{"formula": "cubic Li4Br3Cl", "sg": "Pm-3m, #221", "xc": "r2SCAN", "hole eff. mass (directional harmonic avg.) [m₀]": 0.977, "Voigt–Reuss–Hill shear modulus [GPa]": 20.07, "Young's modulus E in the Hill approximation [GPa]": 49.20, "formation energy referenced to the Fm-3m phases of LiCl and LiBr [meV/atom]": 10.94, "VRH Poisson's ratio": 0.226, "polycrystalline longitudinal sound velocity [km s⁻¹]": 4.222}
{"formula": "cubic Ti4Pt4Sn3Pb", "sg": "P-43m, #215", "xc": "PBEsol", "hole eff. mass (directional harmonic avg.) [m₀]": 0.703, "Voigt–Reuss–Hill shear modulus [GPa]": 57.01, "Young's modulus E in the Hill approximation [GPa]": 151.6, "maximum zone-centre vibrational frequency of the computational cell [cm⁻¹]": 259.8, "formation energy referenced to the F-43m phases of TiPtSn and TiPtPb [meV/atom]": -0.356, "VRH Poisson's ratio": 0.329}
{"formula": "rhombohedral LiBiO3", "sg": "R-3, #148", "xc": "rSCAN", "hole eff. mass (directional harmonic avg.) [m₀]": 3.042}
{"formula": "rhombohedral Zr2GeSi3N8", "sg": "R-3m, #166", "xc": "PBEsol", "remark": "doubtful", "hole eff. mass (directional harmonic avg.) [m₀]": 1.220}
{"formula": "monoclinic CaMgTe4", "sg": "P21/c, #14", "xc": "PBEsol", "hole eff. mass (directional harmonic avg.) [m₀]": 0.513, "formation energy referenced to the Pa-3 phases of MgTe2 and CaTe2 [meV/atom]": 5.922}
{"formula": "orthorhombic CdZn3Se2Te2", "sg": "Cmm2, #35", "xc": "r2SCAN", "hole eff. mass (directional harmonic avg.) [m₀]": 0.245}
{"formula": "orthorhombic Al3SbAs2", "sg": "Cmc21, #36", "xc": "PBEsol", "hole eff. mass (directional harmonic avg.) [m₀]": 0.260, "Voigt–Reuss–Hill shear modulus [GPa]": 34.06, "Young's modulus E in the Hill approximation [GPa]": 87.06, "maximum zone-centre vibrational frequency of the computational cell [cm⁻¹]": 349.1, "formation energy referenced to the P63mc phases of AlSb and AlAs [meV/atom]": 11.84}
{"formula": "monoclinic SnSiO4", "sg": "P21, #4", "xc": "LDA", "remark": "doubtful", "hole eff. mass (directional harmonic avg.) [m₀]": 5.341}